First-principles data

formula & space group & functional & result \\
\hline
AgSeO3 & P21/m, no. 11 & HSEsol & volume 12.0 Å³/atom \\
VNb$_{3}$C$_{2}$N$_{2}$ & Pmm2 & HSE12+SOC & density of states within about 0.2 eV of the Fermi level 0.347 states/eV per atom \\